Calculated properties

tetragonal ThSnN in #129 by DFT (r2SCAN) => volume 23.2 Å³/atom
tetragonal MnIr3Al2 in #123 by DFT (r2SCAN) => electrons per atom (filled shells, Mn 3d) 5.5, band centre from the Fermi level (filled shells, Mn 3d) -2.82 eV, electrons per atom (filled shells, Ir 5d) 8.2, band centre from the Fermi level (filled shells, Ir 5d) -3.41 eV, electrons per atom (filled shells, Al 3p) 2.2, band centre from the Fermi level (filled shells, Al 3p) -4.99 eV
Sc4ZrAl in Cmmm by DFT (r2SCAN) => volume 22.5 Å³/atom
beta-K2Te2 in P63/mmc by r²SCAN+rVV10 => nearest neighbours (Te–Te) 2.81 Å, nearest neighbours (K–Te) 3.50 Å
Li3Sc2TiS6 in C2/m by DFT (r2SCAN) => Curie Weiss temperature -28 K
NiIrGe2 in Pmc21 by DFT (r2SCAN) => reflectance (450 nm) 48 %, reflectance (550 nm) 48 %, reflectance (633 nm) 52 %, reflectance (650 nm) 52 %
tetragonal ZrCoIn5 in #123 by DFT (r2SCAN) => states at the Fermi level 0.40 per eV per atom
Tm2MoO6 in C2/c by DFT (r2SCAN) (remark: 4f levels left out) => gap slope with pressure -21.5 meV/GPa, calculated gap slope with log volume 2.96 eV, calculated least direct gap slope with log volume 3.05 eV, hydrostatic bulk modulus 137 GPa